Calculated properties

r2SCAN molecular dynamics gives the recoil ejection of AlBr from the surface of (110)-oriented aluminum with 2.2 × 10¹⁴ bromine atoms/cm² added to its bare surface (single trajectory, recoil energy 2.786 eV, whole AlBr group kicked along the outward surface normal, 7 Al–Al bonds to the surface, group's Al atom 2.31 Å below the topmost atom, 0.90 nm² cell, 0 K) an AlBr kinetic energy perpendicular to the surface at 23.44 fs of 2.43 eV, an AlBr kinetic energy perpendicular to the surface at 50.71 fs of 1.76 eV, an AlBr kinetic energy perpendicular to the surface at 81.88 fs of 1.15 eV, an AlBr kinetic energy perpendicular to the surface at 120.84 fs of 0.71 eV, an AlBr kinetic energy perpendicular to the surface at 167.59 fs of 0.43 eV and an AlBr kinetic energy perpendicular to the surface at 233.82 fs of 0.27 eV.